DFT results

formula	symmetry	system	functional	result	expt.
ZrSe	#194	-	r2SCAN	atomic volume 20 Å3/atom	-
ZrMgN₂	#141	(001) plane strained biaxially by -1%	MS-PBEl	atomic volume 11 Å3/atom	-
Be3ZnSe4	P-43m	at 10 GPa	HSE06	computed smallest direct gap 3.323 eV	-
MgScCuSn	F-43m	on the lattice of MgScPdSn	HSE06	computed band gap E_g 0.0 eV	-
TaNbC2	I41/amd	-	PBEsol+DMFT	maximum PM-phase persistent d-shell moment 0.076 μB; largest equal-time local magnetic moment of any d shell 1.654 μB; quasiparticle mass enhancement factor m*/m_b 1.035	-
FeRbSe₂	#15	(010) plane strained biaxially by +0.8%	r2SCAN	highest zone-center phonon frequency of the computed cell 297.0 cm-1; maximum atom-resolved spin moment 3.445 μB; strain energy per atom 0.565 meV per atom; average in-plane stress (σ_xx + σ_yy)/2 (tensile > 0) 0.366 GPa	unstrained FeRbSe2 (C2/c): ordered moment = 2.66 μB (for Fe, moment perpendicular to chain)
Ba2CoPdN	P4/mmm	-	SevenNet-0 (machine-learned potential)	atomic volume 24 Å3/atom	-
Al₄AsSb₃	#121	-	HSE06	atomic volume 28 Å3/atom	-